Simulation summary

Compound & Symmetry & System & Method & Remark & Result \\
\hline
MoO3 (molybdenum trioxide) & Pnna, #52 & - & PBEsol & - & a 5.570 angstrom; b-axis length 7.223 angstrom; lattice constant c 5.463 angstrom \\
rock-salt indium monoselenide(001) surface & Fm-3m, #225 & 14.5 Å film & vdW-DF-cx & doubtful: it includes the strain energy of another functional's geometry & surface formation energy 0.41 J m-2 \\